Calculated properties

1. CuAgCl2 (P-4m2): DFT-HSE06 calculated lowest direct bandgap 1.977 eV
2. AgAlSiS4 (I-4), +0.5% biaxial strain in the (001) plane: DFT-PBEsol mean atomic volume 21 Å³ per atom